* HfRhCu2 in P4/mmm, #123: DFT (r2SCAN) mass per unit volume 11.82 g/cm3, energy above the convex hull of competing phases 137 meV atom⁻¹, atomisation energy per atom 5.24 eV/atom, D(EF) 0.84 per eV per atom